Calculated properties

At the r2SCAN level, NbTc2Sb (space group Fm-3m) shows an atomic volume of 16.2 A^3/atom.

At the r2SCAN+rVV10 level, InBaGeH (space group P3m1, #156) shows an atomic volume of 23.5 A^3/atom.